crystal  space group  theory  rigidity modulus [GPa]  Young's modulus (Y) [GPa]  Poisson's ratio ν  ρ [g cm⁻³]  inverse volume compressibility [GPa]  universal anisotropic index
tetragonal Zr₆CoZn  I4/mmm  DFT (r2SCAN)  44.3  116  0.31  6.82  103  0.85
tetragonal LaNi₄In₆  I4̄2m  DFT (r2SCAN)  54.4  137  0.26  8.20  94.0  0.27
monoclinic Sc₆Bi₂SbSe₃  C2/m  DFT (r2SCAN)  45.3  113  0.25  6.21  74.1  0.72
Pt6ZnGa8  R-3  DFT (r2SCAN)  49.9  135  0.36  12.2  157  0.15
Rh5Sn7  I4mm  DFT (r2SCAN)  60.7  158  0.30  9.46  132  0.14
monoclinic Y₂Ru₂Al  C2/c  DFT (r2SCAN)  36.6  98.7  0.35  6.67  108  0.51
tetragonal Nb₂MoB₂  P4/mbm  DFT (r2SCAN)  197  476  0.21  8.25  273  0.04
orthorhombic MgZnSe₂  Pmc2₁  r2SCAN+rVV10  21.0  56.3  0.34  4.24  58.2  0.19